DFT results

cubic In₂O₃, Gd replacing In, C2-symmetric In site, neutral by PBEsol (partly with r2SCAN force constants) + T-matrix and Boltzmann transport (remark: the same calculation in r2SCAN missed its lab check) -> critical defect concentration for a 10% drop in κL at room temperature 2.1e+20 cm^-3
intermediate of the gas-phase reaction Ru(C2H5)Cp(CO)2 + SiH3OH → Ru(OSiH3)Cp(CO)2 + C2H6, singlet, in which the incoming O or N is bound to a CO's carbon; second reactant: a molecular model of a lone silanol, in its smallest model; surface modeled: silica by ωB97X-D3(BJ) -> r_Ru–C (bond cleaved in the reaction) 2.58 Å, Mayer bond order of the reaction's scissile Ru–C bond 0.25, r_H–O (bond cleaved in the reaction) 3.49 Å, Mayer bond order of the reaction's scissile H–O bond 0.00, Ru–O distance (bond formed in the reaction) 2.87 Å, Mayer bond order (MBO) of the Ru–O bond created during the reaction 0.00
β-Si₃N₄ (P6₃/m), vanadium replacing Si, charge 0, spin 1/2, about Cs symmetry, nucleus: Si with 4 N at 1.71 to 1.74 Å, 3.01 Å from the atom with the most spin by HSE -> local spin population from Voronoi analysis 0.005 electrons, site-projected net spin of s character (PAW sphere) 0.003 electrons, p-projected spin magnetization within the atom's PAW sphere 0.004 electrons, d-projected spin magnetization within the atom's PAW sphere 0.001 electrons
a-Al₂O₃ with surface OH (rearranged structure) after OH → Cl exchange at 3.6 sites/nm², removal of one surface atom as AlCl3(g), 1.11 nm² cell by r2SCAN+rVV10 (remark: not checked against measurements; a rebuilt layer, which a real surface needn't reach; an upper bound; one patch of a glass that a learned potential made) -> lowest-energy removal cost among the sites examined, any ligands taken off the surface 6.12 eV